Compound, Symmetry, Functional, Result
NdNi9In2, "P4/mbm, #127", DFT-r2SCAN, total magnetic moment without the 4f contribution 0.00 μB per formula unit
DyNi4Au, "F-43m, #216", DFT-r2SCAN, total magnetic moment without the 4f contribution 1.37 μB per formula unit; μ₀M (excl. 4f moments) 0.19 T; percentage spin polarisation at E_F without 4f moments -70
TbMn4Al8, "I4/mmm, #139", DFT-r2SCAN, total magnetic moment without the 4f contribution 0.00 μB per formula unit
Pr2NiZrO6, "P21/c, #14", r2SCAN+U, total magnetic moment without the 4f contribution 0.00 μB per formula unit